First-principles data

compound & system & functional & remark & thermodynamically stable charge state for all Fermi levels in the In0.5Ga0.5As gap [e] \\
\hline
interface-adjacent As vacancy in the Al2O3/In0.5Ga0.5As(001) heterostructure with a cation-terminated In0.5Ga0.5As surface & at a depth of 4.8 Å in In0.5Ga0.5As from interface 2 with Al2O3, bottom In0.5Ga0.5As(001) face with cation termination, site with bonds to 2 Ga and 2 In & DFT-HSE06 & one site in one model; shallow levels aren't counted & 1 \\